Simulation summary

When the reaction CHCHCHCHCC* + O* → CHCCHCHCC* + OH* on Mo(110) is calculated with optB88-vdW//rev-vdW-DF2 (remark: not checked against measurements), the ΔE of reaction with adsorbates at infinite separation is 0.19 eV.

We ran rev-vdW-DF2 on the reaction COH* → CO* + H* on Co/Si-terminated CoSi2(110) (remark: not checked against measurements) and found that its ΔE of reaction with adsorbates at infinite separation is -1.27 eV.

When the reaction C6H5S* + H2 → PhSH + H* at a full inhibitor layer of benzenethiol (bound by PhSH + OH* → C6H5S* + H2O; 2.7 per nm²) on amorphous Al2O3 with 7.2 OH/nm² (1.11 nm² cell) is calculated with ωB97M-V//r²SCAN+rVV10 (remark: r2SCAN+rVV10 missed its lab check on layers' densities and losses; one patch of a glass that a learned potential made; the reference surface relaxed to a lower form; the slab has a lower form), the reaction energy from the separated reactants to the adsorbed products is 0.72 eV, the E(separated products) − E(separated reactants) is 1.83 eV and the desorption energy of the gaseous by-product is 1.11 eV.

When the reaction O-H* + Ru(EtCp)2 → O-Ru(EtCp)* + EtCpH (Ru(EtCp)2 = bis(ethylcyclopentadienyl)ruthenium) at a full inhibitor layer of acetylacetone (enol) (bound by Hacac + OH* → C5H7O2* + H2O; 3.3 per nm²), less one molecule per cell, on amorphous HfO2 with 6.7 OH/nm² (1.19 nm² cell) is calculated with rev-vdW-DF2//r²SCAN+rVV10 (remark: not checked against measurements; one patch of a glass that a learned potential made; the separated products may be too high), the E(separated products) − E(separated reactants) is 1.29 eV.

We ran r²SCAN+rVV10//rev-vdW-DF2 on the reaction RhI2* → RhI* + I* on Si-terminated MnP-type RhSi(011) (axes b < a < c) (remark: this method puts whole depositions too far uphill) and found that its ΔE of reaction with adsorbates at infinite separation is 0.34 eV.

When Al(CH3CH(CH2)CH3)3* + Ti(CH3)Cl3* → Al(CH3CH(CH2)CH3)3Cl* + Ti(CH3)Cl2* on the Al-terminated γ-TiAl(110) surface is calculated with RPBE//rev-vdW-DF2 (remark: this method puts whole depositions too far uphill; may include the slab's own magnetism), the ΔE of reaction with adsorbates at infinite separation is -0.03 eV.

When the surface reaction CHNH2_ads → NH2_ads + CH_ads over Ni(111) is calculated with rev-vdW-DF2 (remark: not checked against measurements), the ΔE of reaction with adsorbates at infinite separation is -0.47 eV.

When the reaction OH* + BuSH → SBu* + H2O (BuSH = butanethiol) on Cu2O(100) with a bridging OH density of 5.6 nm⁻², as a model of the native oxide on Cu (1.43 nm² cell) is calculated with optB88-vdW//r²SCAN+rVV10 (remark: not checked against measurements), the E(separated products) − E(separated reactants) is -1.21 eV.